SrPd4O8 (space group R-3m), +3% biaxial strain in the (0001) plane by r²SCAN => lattice strain Δd/d_0 of the (0001) planes -3.569 %
Zr3Ti3GaBi2 (space group P-62m), +2.4% (0001) biaxial strain by r²SCAN => lattice strain Δd/d_0 of the (0001) planes -1.910 %
GaAlPAs (space group P3m1), +3% (0001) biaxial strain by PBEsol => lattice strain Δd/d_0 of the (0001) planes -1.247 %
V3Cr3Ge2 (space group R32), +0.8% (0001) biaxial strain by r²SCAN => lattice strain Δd/d_0 of the (0001) planes -0.625 %
NbWSe2Te2 (space group P3m1), -0.5% (0001) biaxial strain by r2SCAN+rVV10 => lattice strain Δd/d_0 of the (0001) planes 0.239 %
Sc4PtNi2Al (space group R-3m), -1% (0001) biaxial strain by r²SCAN => lattice strain Δd/d_0 of the (0001) planes 0.969 %
Ga2B2P3Sb (space group R3m), +3% biaxial strain in the (0001) plane by HSE06 => lattice strain Δd/d_0 of the (0001) planes -0.982 %
Hf2Sn3Te10 (space group P-3m1), -1% (0001) biaxial strain by r2SCAN+D3(BJ) => lattice strain Δd/d_0 of the (0001) planes 0.703 %
Fe4PtNi (space group P6/mmm), +1% (0001) biaxial strain by PBEsol => lattice strain Δd/d_0 of the (0001) planes -0.352 %
Hf2TaSe6 (space group R-3), +1.6% biaxial strain in the (0001) plane by r2SCAN+D3(BJ) => lattice strain Δd/d_0 of the (0001) planes -0.716 %
Zr3IrCoNiAl3 (space group P-6), +3.6% (0001) biaxial strain by r²SCAN => lattice strain Δd/d_0 of the (0001) planes -5.407 %
zinc metasilicate (space group R32), -0.5% (0001) biaxial strain by PBEsol => lattice strain Δd/d_0 of the (0001) planes 0.279 %
Fe3Ir (space group P63/mmc), -1.5% (0001) biaxial strain by r²SCAN => lattice strain Δd/d_0 of the (0001) planes 0.812 %
Pt2In (space group P63/mmc), +2% biaxial strain in the (0001) plane by r²SCAN => lattice strain Δd/d_0 of the (0001) planes -1.241 %
In2Al4P3Sb3 (space group P3m1), -3% biaxial strain in the (0001) plane by r²SCAN => lattice strain Δd/d_0 of the (0001) planes 1.562 %
Co4NiVS8 (space group R3m), +3% biaxial strain in the (0001) plane by r²SCAN => lattice strain Δd/d_0 of the (0001) planes -2.190 %
SnGe6Se3Te4 (space group R3m), -0.75% (0001) biaxial strain by r2SCAN+rVV10 => lattice strain Δd/d_0 of the (0001) planes 0.934 %
CsTcF6 (space group R-3m), -3% (0001) biaxial strain by r²SCAN => lattice strain Δd/d_0 of the (0001) planes 3.303 %
LaMnSbO6 (space group P312), +1% biaxial strain in the (0001) plane by PBEsol => lattice strain Δd/d_0 of the (0001) planes -1.110 %
Hf2Nb2WC5 (space group R3m), +0.8% biaxial strain in the (0001) plane by r²SCAN => lattice strain Δd/d_0 of the (0001) planes -0.482 %
Hg2ZnSb2 (space group P3m1), -0.5% (0001) biaxial strain by r²SCAN => lattice strain Δd/d_0 of the (0001) planes 0.476 %
W2MoVTe8 (space group P3m1), +0.75% (0001) biaxial strain by r2SCAN+rVV10 => lattice strain Δd/d_0 of the (0001) planes -0.410 %
Ga2Al5Sb7 (space group R3m), -1% (0001) biaxial strain by r²SCAN => lattice strain Δd/d_0 of the (0001) planes 0.501 %
CdGeTeO6 (space group P-31m), -0.5% biaxial strain in the (0001) plane by r2SCAN+D3(BJ) => lattice strain Δd/d_0 of the (0001) planes 0.423 %